At the HSE06 ΔSCF on r²SCAN+rVV10 geometries level, a surface O atom (bonded to Si, and to Si of the adsorbate; 0.1 Å above the adsorbate-free surface's top heavy atom) beside the adsorbed product of the step O-SiMe2(NMe2)* → O-SiHMe2* + MeN=CH2 (earlier: SiMe2(NMe2)2 binds at O-H and loses NMe2 as HNMe2) on α-cristobalite SiO₂ (101) with silanol number αOH = 4.9 nm⁻² (single silanols) (0.61 nm⁻² coverage) (remark: its lab check passed, but had no case like this; the product may have lower forms) shows an O 1s binding energy (referenced to the vacuum level of the adsorbate-free surface, calibrated to one measured line) of 537.54 eV and an O 1s binding energy shift relative to the substrate peak of -0.41 eV.
According to r²SCAN ΔSCF on r²SCAN+rVV10 geometries, an O atom (bonded to C, and to Hf of the surface) of intact adsorbed Mo(CO)6 on fluorinated monoclinic HfO₂(1̄11) surface (18.3 F/nm²) (0.76 nm⁻² coverage) (remark: its lab check passed, but had no case like this; the surface is metastable, as it has a lower form; a bond of the surface opens) has an O 1s binding energy (referenced to the vacuum level of the adsorbate-free surface, calibrated to one measured line) of 539.74 eV, an O 1s binding energy shift relative to the substrate peak of 1.91 eV, an initial-state term of ΔEB(O 1s) relative to the substrate line of 1.49 eV and a final-state relaxation term in BE(O 1s) − BE(substrate O 1s) of 0.42 eV.
At the HSE06 ΔSCF on r²SCAN+rVV10 geometries level, a surface O atom (bonded to 5 Al; 2.2 Å below the adsorbate-free surface's top heavy atom; one of 3 alike) beside intact adsorbed hexafluorobutadiene on clean α-Al₂O₃(0001) slab (0.73 nm⁻² coverage) (remark: its lab check passed, but had no case like this) shows an O 1s binding energy (referenced to the vacuum level of the adsorbate-free surface, calibrated to one measured line) of 535.72 eV and an O 1s binding energy shift relative to the substrate peak of 0.48 eV.